Task: estimate the r2SCAN meta-GGA result for CsCl-type nickel beryllide.
Answer: magnetization M 0.0 μB/atom

Q: What does r2SCAN meta-GGA give for the tetragonal ThZn12(001) surface (space group I4/mmm, #139)?
A: The specific surface energy is 1.2 J/m^2.